[PET-MAD-S 1.6 (machine-learned potential)] BeZn3Te3S [R3m]: aggregate shear-wave velocity V_S = 2.415 km s⁻¹, Debye temperature from elastic constants = 275.0 K
[MACE-MPA-0 (machine-learned potential)] Cd2Hg2SSe3 [Amm2]: aggregate shear-wave velocity V_S = 1.435 km s⁻¹, Debye temperature from elastic constants = 155.3 K
[MACE-MPA-0 (machine-learned potential)] Mn2Al5Ga [Pnnm]: aggregate shear-wave velocity V_S = 3.658 km s⁻¹, Debye temperature from elastic constants = 479.1 K
[DFT (r2SCAN)] Lu4Al3GaC4 [Cm]: aggregate shear-wave velocity V_S = 3.372 km s⁻¹, Debye temperature from elastic constants = 446.2 K
[hybrid DFT (HSE06)] Zr6AlCrO2 [Amm2]: aggregate shear-wave velocity V_S = 3.718 km s⁻¹, Debye temperature from elastic constants = 480.3 K
[DFT (r2SCAN)] SrCaY4O8 [F-43m]: aggregate shear-wave velocity V_S = 3.161 km s⁻¹, Debye temperature from elastic constants = 416.3 K
[PET-MAD-S 1.6 (machine-learned potential)] ScInGaAl2N5 [C2221]: aggregate shear-wave velocity V_S = 4.200 km s⁻¹, Debye temperature from elastic constants = 604.2 K
[PET-OMat-S (machine-learned potential)] Mo8CP3 [P422]: aggregate shear-wave velocity V_S = 2.679 km s⁻¹, Debye temperature from elastic constants = 376.0 K
[PET-OMat-S+D3(BJ) (machine-learned potential)] HgIn2PbI2Cl2 [Cm]: aggregate shear-wave velocity V_S = 1.067 km s⁻¹, Debye temperature from elastic constants = 110.2 K
[PET-OMat-S (machine-learned potential)] BaSrRh2Co2Sn4 [Imma]: aggregate shear-wave velocity V_S = 1.926 km s⁻¹, Debye temperature from elastic constants = 228.5 K
[PET-OMAD-S (machine-learned potential)] TaNb2Mo9 [Immm]: aggregate shear-wave velocity V_S = 2.769 km s⁻¹, Debye temperature from elastic constants = 369.1 K
[PET-MAD-S 1.6 (machine-learned potential)] Mg5STeSe3 [Cm]: aggregate shear-wave velocity V_S = 2.326 km s⁻¹, Debye temperature from elastic constants = 259.3 K
[PET-OMAD-S (machine-learned potential)] Zr4Pd4In2BiSb [I-4]: aggregate shear-wave velocity V_S = 2.388 km s⁻¹, Debye temperature from elastic constants = 287.4 K
[hybrid DFT (HSE06)] La4PtNiPd2 [Pmm2]: aggregate shear-wave velocity V_S = 1.542 km s⁻¹, Debye temperature from elastic constants = 176.8 K
[PET-OMAD-S (machine-learned potential)] Ag2HgGeTe3S [P1]: aggregate shear-wave velocity V_S = 1.319 km s⁻¹, Debye temperature from elastic constants = 144.2 K
[PET-OMAD-S (machine-learned potential)] TaNb2Si4Ge2 [P1]: aggregate shear-wave velocity V_S = 3.879 km s⁻¹, Debye temperature from elastic constants = 519.1 K